First-principles data

trigonal SrMg2Bi2 in #164, Mg interstitial (Mg_i), in the growth that favours it most
functional: r2SCAN+rVV10 with HSE06 band edges
remark: further charges may be stable
formation energy E_f of the defect with charge +2 for a Fermi level at the top of the valence band: -0.15 eV
formation energy E_f of the defect with charge +1 for a Fermi level at the top of the valence band: 0.30 eV
formation energy E_f of the defect with charge 0 for a Fermi level at the top of the valence band: 1.04 eV

hexagonal V5Ge3 in #193, (0001) facet, terminated by half a layer of V over V3Ge3
functional: r2SCAN meta-GGA
shift of the outer V atoms toward the vacuum, relative to the slab midplane: -0.09 angstrom

monoclinic BaIn2O4 in #11, O interstitial (O_i)
functional: r2SCAN with HSE06 band edges
charge-state transition level (-1/-2) referenced to the VBM: 2.75 eV
charge-state transition level (-1/-2) under the CBM: 0.95 eV

orthorhombic Sr5In2Bi6 in #55, (010) facet, terminated by Sr over Bi
functional: r2SCAN+rVV10
shift of the outer Sr atoms toward the vacuum, relative to the slab midplane: -0.38 angstrom

θ-Al2O3, Ge_i migration, q=+4
functional: r2SCAN meta-GGA
remark: In r2SCAN a form with the displaced host atom further from the guest, or the host further rearranged, lies up to 0.2 eV below the lowest compact form
migration energy (Em) parallel to [0 1 0]: 1.55 eV
upper-bound estimate of the three-dimensional migration energy barrier: 2.72 eV

triclinic C22H18CuLu2N2O18 in #2, (001) facet, terminated by H (out of HO) over O (out of HO) and CO, from the bulk band edges
functional: HSE06 hybrid DFT
E_vac − E_CBM: 3.54 eV

cubic GaAl3As4 in #215, As on the Al site (AsAl), in the growth that favours it most
functional: r2SCAN with HSE06 band edges
ΔHf (EF = E_VBM + Eg/2): 1.48 eV

HfVS4 in C2/m
functional: r2SCAN+rVV10
minimum vanadium–sulfur bond distance d_min: 2.40 angstrom
minimum hafnium–sulfur bond distance d_min: 2.51 angstrom

Ba(NH3)(BH4)2 in Pnma, (101) surface, ending in 2 H over half a plane of H and H
functional: r2SCAN meta-GGA
surface energy γ: 0.18 J m-2

hexagonal MgCN2 in #194, Sc at the Mg position (ScMg), in the growth that favours it most
functional: r2SCAN with HSE06 band edges
remark: further charges may be stable
ΔHf (EF = E_VBM + Eg/2): 1.46 eV

orthorhombic FeAlF5 in #71, (011) facet, terminated by F over AlF, from the bulk band edges
functional: r2SCAN+U
IP: 9.80 eV

trigonal BaGaSnH in #156, Sn monovacancy (VSn)
functional: r2SCAN with HSE06 band edges
zero-phonon line (ZPL) for electron capture at q = 0: 0.46 eV
Franck–Condon relaxation energy on electron trapping by the 0 charge state: 0.34 eV
average phonon energy for electron capture in charge state 0: 23 meV
lower bound on the HR factor for electron capture at charge 0: 14.7
classical ΔEb for nonradiative electron capture at charge 0: 0.01 eV

trigonal Pb2(BO3)Br in #150, O monovacancy (VO)
functional: r2SCAN with HSE06 band edges
remark: further charges may be stable
emission FWHM at 300 K for electron capture in charge state +1: 0.62 eV

monoclinic Sr2Bi2O2S3 in #12, Sr monovacancy (VSr), in the growth that favours it most
functional: r2SCAN with HSE06 band edges
ΔHf (EF = E_VBM + Eg/2): 1.64 eV

tetradymite-type Hf2PTe2
functional: r2SCAN+rVV10
minimum hafnium–phosphorus bond distance d_min: 2.62 angstrom
minimum hafnium–tellurium bond distance d_min: 2.87 angstrom

Sc3CoC4 in Immm, (001) surface, ending in Sc over 2 C
functional: r2SCAN meta-GGA
shift of the outer Sc atoms toward the vacuum, relative to the slab midplane: -0.08 angstrom